Calculated properties

Formula, Symmetry, Method, Result
WOF4, I4, r²SCAN+rVV10, rms displacement along one axis at 0 K (W) 0.034 Å; rms displacement along one axis at 0 K (O) 0.062 Å; rms displacement along one axis at 0 K (F) 0.067 Å
indium metaphosphate, #9, r2SCAN, rms displacement along one axis at 0 K (In) 0.035 Å; rms displacement along one axis at 0 K (P) 0.041 Å; rms displacement along one axis at 0 K (O) 0.062 Å
chalcopyrite lithium indium telluride, #122, r²SCAN+rVV10, rms displacement along one axis at 0 K (Li) 0.096 Å; rms displacement along one axis at 0 K (In) 0.045 Å; rms displacement along one axis at 0 K (Te) 0.045 Å
BaBiAsO₆, #149, r2SCAN, rms displacement along one axis at 0 K (Ba) 0.039 Å; rms displacement along one axis at 0 K (Bi) 0.029 Å; rms displacement along one axis at 0 K (As) 0.035 Å; rms displacement along one axis at 0 K (O) 0.058 Å
FeSn₂F₆, #2, r²SCAN+U+rVV10, rms displacement along one axis at 0 K (Fe) 0.049 Å; rms displacement along one axis at 0 K (Sn) 0.044 Å; rms displacement along one axis at 0 K (F) 0.070 Å
β-Cu2V2O7, C2/c, r2SCAN, rms displacement along one axis at 0 K (Cu) 0.044 Å; rms displacement along one axis at 0 K (V) 0.040 Å; rms displacement along one axis at 0 K (O) 0.065 Å